First-principles data

B2 IrAl by r²SCAN+rVV10 => bulk modulus 258 GPa
TiTaN (#10), (1 1 0)-oriented surface by r²SCAN => surface energy 2.53 J/m2
VGa15Bi8P8 (#5) by r²SCAN+rVV10 => shear modulus 36 GPa, Young's modulus 91 GPa
SnGe3 (#115) by r²SCAN+rVV10 => formation energy 0.05 eV/atom
K6Na3AlSb4 (#194) by HSE => theoretical least direct gap 1.47 eV
CdBeSe2 (P-4m2), (100) surface by r²SCAN+rVV10 => surface energy 0.53 J/m2
V16CSe15 (#42) by r²SCAN => magnetic moment 0.00 μB/atom
GdPtAl2 (#63), (0 1 0)-oriented surface by BEEF-vdW, on RPBE's structures => adsorption energy of O by BEEF-vdW -2.78 eV
CoCu3Al4 (Im-3m), (211) surface, no spin by r²SCAN => work function 4.61 eV
chalcopyrite AgAlS2 (I-42d) by the study of doping limits (r²SCAN+rVV10, against HSE06's band edges) => n-type doping limit below the conduction-band bottom 1.21 eV, p-type doping limit above the valence-band top -0.01 eV, higher doping limit 1.21 eV
B-Nb2O5 (C2/c), (111) surface by r²SCAN => surface energy 0.77 J/m2
Ti4N (Cmmm), (201) surface by r²SCAN => adsorption energy of H by r2SCAN -1.51 eV
Fe3Pt13 (#38), (0 1 0)-oriented surface by RPBE => adsorption energy of H by RPBE -0.48 eV
Ti3GeO8 (#21) by HSE => formation energy -2.81 eV/atom
Sr2BiH (#129) by r²SCAN+rVV10 => theoretical band gap 0.00 eV
Ag2Ga2TeS3 (#5) by r²SCAN => bulk modulus 59 GPa
Ba15CrSn8Te24 (#1) by HSEsol => volume 39.4 Å³/atom
Mo2Be3B2 (#12), (0 0 1)-oriented surface by the study of adsorption in HSE06+D4 (starting from r²SCAN's structures) => adsorption energy of CO by HSE06+D4 -2.48 eV
α-ScO(OH) (#62) by HSE => theoretical band gap 6.55 eV
Cu3Au4 (#139), (1 0 7)-oriented surface, slab: large by r²SCAN => adsorption energy of H by r2SCAN -0.35 eV, adsorption energy of OOH by r2SCAN 2.971 eV, adsorption energy of H less that of OOH by r2SCAN -3.32 eV
LiScSiO4 (#62), (0 1 0)-oriented surface by r²SCAN+rVV10 => ionization potential 6.74 eV
Ni3Sn (#59) by the RPA on formation and cohesion (on r²SCAN's orbitals) (remark: from white Sn) => formation energy by the RPA -0.20 eV per atom [expt.: Ni3Sn (LT, P63/mmc): formation enthalpy = -99.6 kJ/mol (298 K, nominal composition Ni0.74Sn0.26, tin solution calorimetry)]
B2 YAu by r²SCAN with the RPA's correction => mean energy of a set of vacancies with the RPA's correction 1.41 eV
ScNiP (#62) by GGA-PBEsol => bulk modulus 164 GPa